DFT results

delafossite YCuO<sub>2</sub> in R-3m, No. 166 by HSE -> formation energy -2.6 eV/atom
FrCsTiCl6 in F-43m by EV93 -> calculated band gap 2.5 eV
hexagonal V<sub>4</sub>SiC<sub>2</sub>P in P-6m2, No. 187 by r²SCAN -> formation energy -0.7 eV/atom
orthorhombic intermetallic TaMoIr<sub>2</sub> in Cmmm, No. 65 by r²SCAN -> electron-phonon coupling constant λ 0.622, electrons' mean free path at 300 K 6.838 nm
tetragonal titanium hafnium niobium carbide (Ti<sub>2</sub>HfNbC<sub>4</sub>) in P4mm, No. 99 by PET-MAD-S 1.6 (machine-learned potential) -> shear modulus (Hill average) 181.2 GPa, Young's modulus (Hill average) 435.3 GPa, elastic constant C11 483.9 GPa, elastic constant C12 153.1 GPa, elastic constant C13 92.34 GPa, elastic constant C33 541.8 GPa
orthorhombic potassium palladium platinum hydride (K<sub>4</sub>PdPtH<sub>4</sub>) in Cmmm, No. 65 by mBEEF -> mean electron effective mass 0.39 m_e
rhombohedral AlBN<sub>2</sub> in R3m, No. 160 by PET-MAD-S 1.6 (machine-learned potential) -> mean lattice thermal conductivity at 300 K 46.16 W/(m K), lattice thermal conductivity across the c axis at 300 K 50.08 W/(m K), lattice thermal conductivity along the c axis at 300 K 38.33 W/(m K), mean lattice thermal conductivity at 300 K with a single isotope of each element 46.97 W/(m K)
HgZnCdSe3 in Cc by r²SCAN -> formation energy -0.6 eV/atom